We ran WC on neutral Mg on the Bi site in a sheet of BiZnMg (24-atom supercell) (remark: doubtful) and found that its work function is 3.71 eV.
We ran r2SCAN on a neutral missing Rh atom in RhZrMg2 [C2/m] (relative to the pure elements, supercell of 32 atoms) and found that its formation energy E_f is 2.36 eV.
Experimentally, InNb2C (P63/mmc) has a = 3.17, c = 14.37 Å. We ran PBEsol on InNb2C MAX phase and found that its lattice parameter a is 3.164 Å and its cell length c is 14.31 Å.
When epsilon-FeSi-type NiSi(001) surface (t_film = 8.9 Å) is calculated with r2SCAN, the mean NN distance is 2.309 Å, the film thickness (nucleus to nucleus) is 7.628 Å and the shortest interatomic distance is 2.259 Å.
We ran MACE-MPA-0 (machine-learned potential) on Mo2W3Ta [P4/mmm] and found that its atomic volume is 16.2 Å³/atom.
When Mn at the Sc position in thortveitite (Sc2Si2O7) [C2/m] (substitution level 1/6) is calculated with HSE06, the calculated max. energy gap near EF is 3.146 eV, the calculated energy gap between occupied and unoccupied states is 3.146 eV, the M_tot per cell is 4 Bohr magnetons and the largest on-site spin moment is 3.795 Bohr magnetons.
When Sc at the La position (next to 4 Ag, 6 La and 4 Zn) in Zn3AgLa4 [P4/mmm] (substitution level 1/16) is calculated with PBEsol, the near-Fermi-level density of states (DOS, window half-width ≈ 0.4 eV) is 0.960 states/eV per atom.
When Os at the Fe position (next to 3 Co, 7 Fe and 4 Ga) in Ga2CoFe4 [R-3m] (substitution level 1/16) is calculated with r2SCAN, the near-Fermi-level density of states (DOS, window half-width ≈ 0.4 eV) is 0.611 states/eV per atom, the near-EF spin polarization is -39.54 % and the largest on-site spin moment is 2.749 Bohr magnetons.